* decomposition of surface-bound NH3 to surface-bound NH2 and H on Ir(111) with 7.8 coadsorbed Cl atoms per nm², slab area 1.03 × 10⁻¹⁴ cm² per cell: rev-vdW-DF2 (remark: this method missed its lab check on clean surfaces' barriers; the layer rearranges into a higher form than its reference, and a lower one may exist; the search may have missed a lower arrangement of the layer) reaction barrier measured from the adsorbed reactant 2.00 eV, reverse activation energy relative to the separately adsorbed products 0.56 eV, transition-state energy referenced to the vapour-phase reactant 0.42 eV, transition-state destabilisation relative to the clean surface, both energies referenced to the gas (positive = less stable) 0.40 eV
* reaction Al(CH3)2Cl* → Al(CH3)Cl* + CH3* on Al-terminated RuAl(100) precovered with 2.5 (EtCp) per nm², slab area 1.61 × 10⁻¹⁴ cm² per cell: rev-vdW-DF2 (remark: this method missed its lab check on clean surfaces' barriers; the barrier may be too high, as the path starts above the reactants' lowest state; the saddle has no imaginary mode on a rigid slab; the layer rearranges into a higher form than its reference, and a lower one may exist; the search may have missed a lower arrangement of the layer) reaction barrier measured from the adsorbed reactant 0.86 eV, transition-state energy referenced to the vapour-phase reactant 0.03 eV
* CH3NH2* dissociating to CH2NH2* + H* on Al/Cu-terminated η2-CuAl(001) (b < c < a): rev-vdW-DF2 (remark: this method missed its lab check) reaction barrier measured from the adsorbed reactant 1.49 eV, transition-state energy referenced to the vapour-phase reactant 0.14 eV
* H2* → 2 H* on CO-precovered Mo(321) (9.0 CO/nm²), slab area 1.11 × 10⁻¹⁴ cm² per cell: r²SCAN+rVV10//rev-vdW-DF2 (remark: the same calculation in rev-vdW-DF2 missed its lab check on clean surfaces' barriers; the layer has a lower arrangement that the search missed; the search may have missed a lower arrangement of the layer) reaction barrier measured from the adsorbed reactant 0.18 eV, transition-state energy referenced to the vapour-phase reactant -0.13 eV, transition-state destabilisation relative to the clean surface, both energies referenced to the gas (positive = less stable) 0.43 eV